| Formula | Case | Method | Result |
|---|---|---|---|
| gaseous AsH2(tBu) | name: (tert-butyl)arsine | ωB97X-D3(BJ) | net atomic charge of arsenic in the Hirshfeld scheme 0.08 e; Hirshfeld partial charge of each terminal H ligand at the As center -0.03 e; t-butyl Hirshfeld charge -0.03 e |
| gaseous AsO2(OH) | name: hydroxodioxoarsenic | ωB97X-D3(BJ) | net atomic charge of arsenic in the Hirshfeld scheme 0.74 e; q$_{min}$ (Hirshfeld, one terminal O on central As) -0.36 e; maximum partial charge (Hirshfeld) of any monatomic O ligand on the central As -0.34 e; Hirshfeld charge of the hydroxo ligand -0.03 e |
| gaseous AsO2H | name: hydridodioxoarsenic | ωB97X-D3(BJ) | net atomic charge of arsenic in the Hirshfeld scheme 0.66 e; q$_{Hirshfeld}$ per O atom -0.36 e; net atomic charge of hydrogen in the Hirshfeld scheme 0.06 e |
| gaseous AsO2(OH)⁻ | doublet, anion of: hydroxodioxoarsenic | ωB97X-D3(BJ) | net atomic charge of arsenic in the Hirshfeld scheme 0.28 e; q$_{min}$ (Hirshfeld, one terminal O on central As) -0.53 e; maximum partial charge (Hirshfeld) of any monatomic O ligand on the central As -0.51 e; Hirshfeld charge of the hydroxo ligand -0.24 e; net Hirshfeld spin population at the As site 0.44; lowest Hirshfeld atomic spin population of any monatomic O ligand on the central As 0.22 |